DFT results

Ta (Fd-3m) by SevenNet-l3i5 (machine-learned potential) → longitudinal speed of sound in a polycrystal 4.267 km/s, transverse speed of sound in a polycrystal 1.899 km/s, elastic Debye temperature 239.7 K; vs observed: Ta (Im-3m): longitudinal speed of sound 4159 m/s, or 4.159 km/s (293 K), transverse speed of sound 2040 m/s (polycrystal); Ta (phase not stated): Debye temperature 245 K (100 to 300 K, calorimetric, chosen to fit specific heat at 100-300 K)
strontium yttrium ruthenate (Sr2YRuO6) (C2/m) by PBEsol → density 5.672 g/cm³, mean distance to the nearest neighbour 2.086 Å, lattice constant a 9.885 Å, lattice constant b 5.737 Å, lattice constant c 5.809 Å, β of the conventional cell 124.9 °